Simulation summary

1. trigonal PbBiSbO6 (space group P312): HSE06 hybrid DFT theoretical energy band gap 2.5 eV
2. γ-indium monoselenide: r2SCAN+rVV10 crystallographic density Dx 5.47 g/cm3, energy above the convex hull of competing phases -42 meV per atom, cohesive energy 3.33 eV/atom [experiment: density = 5.59 g/cm³ (rhombohedral)]
3. orthorhombic TlAlO2 (space group Pna2_1): HSE06 hybrid DFT theoretical minimum direct band gap 3.65 eV
4. NiCu2Zn3 (space group P4/mmm): r2SCAN meta-GGA net magnetization 0.0 μB per atom
5. orthorhombic KYTiO4 (space group Pnma): r2SCAN meta-GGA net magnetization 0.0 μB per atom
6. layer of silicon 40 nm thick, doped with 6×10²⁰ cm⁻³ arsenic on a substrate with 1×10¹⁸ cm⁻³ boron and held at 1250 °C for 0.0015 s with the interstitial concentration scaled by a factor of 4: r2SCAN solubility by mass action in a pair-diffusion simulation electrically active surface concentration 23.4 10¹⁹ cm⁻³
7. tetragonal CsPt2P2 (space group I4/mmm), (101)-oriented surface: r2SCAN+rVV10 (remark: perhaps lowered by a distortion) E_surf 0.5 J/m²
8. Zr2AlN (space group P63/mmc), (11-20) surface: r2SCAN+rVV10 E_surf 2.1 J/m²
9. AcThB2C2 (space group C2/m), (11-1) surface: r2SCAN meta-GGA vacuum work function 2.0 eV
10. monoclinic Ti2WB6 (space group C2/m): r2SCAN meta-GGA crystallographic density Dx 7.46 g/cm3, energy above the convex hull of competing phases 49 meV per atom, cohesive energy 6.85 eV/atom, density of states at the Fermi level 0.27 per eV per atom
11. Pr4H (space group Pm-3m): r2SCAN meta-GGA crystallographic density Dx 6.50 g/cm3, density of states at the Fermi level 0.836 per eV per atom
12. Pt2ZrAl (space group P63/mmc), (10-12) surface: r2SCAN meta-GGA E_surf 2.0 J/m²
13. cubic Zn3Sb4O6F6 (space group I-43m): r2SCAN meta-GGA formation energy -2.0 eV/atom
14. tetragonal Rb2BaH4 (space group I-42d): HSE06 hybrid DFT theoretical energy band gap 3.8 eV
15. rhombohedral Sr3Cu2As2F2 (space group R-3m): r2SCAN, with faces that a learned potential relaxed and DFT didn't E_f (5 nm NP, from slabs relaxed by MLIP, not DFT) -1.884 eV/atom
16. CoNi3B4 (space group Amm2): r2SCAN meta-GGA formation energy -0.3 eV/atom
17. Ge(OEt)4, 200 °C: our DFT code (PBE-D3) oxide-surface reaction energy -0.20 eV, log10 of the selectivity toward oxide 2.54, base-10 logarithm of the exposure in Pa·s needed to coat the hole 5.19, log₁₀(fraction of the slower surface coated) -2.06
18. tetragonal Mg3Te2I2 (space group P-4m2): r2SCAN+rVV10 theoretical energy band gap 3.5 eV
19. trigonal Zn2ScO2N (space group P-3m1): DD-r2SCANH with spin-orbit coupling theoretical energy band gap 2.4 eV
20. InSbO4 (space group I41md): optB86b-vdW atomic volume 13 Å³ per atom
21. Ca2Ta2O7 (space group Fd-3m): r2SCAN meta-GGA formation energy -3.3 eV/atom
22. PbSb2O6 (space group P-31m): r2SCAN meta-GGA theoretical minimum direct band gap 3.00 eV
23. CsCu2NbTe4 (space group Pma2): r2SCAN+rVV10 crystallographic density Dx 5.06 g/cm3, energy above the convex hull of competing phases 39 meV per atom, cohesive energy 3.78 eV/atom
24. La2N (space group R-3m): r2SCAN meta-GGA net magnetization 0.3 μB per atom
25. NiO-on-MgO stack supported on the (100) surface of palladium: VASP (PBE+U) surface work function 4.12 eV, ΔE_ord 63.2 meV, film force per unit width -10.1 N/m, work of separation W_sep -0.567 J/m²
26. orthorhombic PdTlPbBi (space group Cmc2_1), no spin: r2SCAN+rVV10 atomic volume 26 Å³ per atom
27. Si: the Si(001) surface with 1 Ge and 2 Si added, structure 1a11c0: our DFT code (PBEsol) energy referenced to the starting point -0.01 eV
28. monoclinic GaGe14VO32 (space group Cm): HSE06 hybrid DFT theoretical Eg^SOC 2.37 eV
29. tetragonal Li3(SO4)Br (space group P4/nmm): r2SCAN meta-GGA crystallographic density Dx 3.05 g/cm3, energy above the convex hull of competing phases 68 meV per atom, cohesive energy 4.17 eV/atom
30. AFI-type AlPO4 at 370 K and 5 bar, SF6 alone: our DFT code (PBE-D4) heat of adsorption (−ΔH_ads) 40.1 kJ/mol, intracrystal diffusional barrier 0.898 RT
31. triclinic Li3TcO5 (space group P1), (001)-oriented surface: r2SCAN+rVV10 E_surf 0.3 J/m²
32. AgCuS (space group Cmcm): r2SCAN meta-GGA formation energy -0.2 eV/atom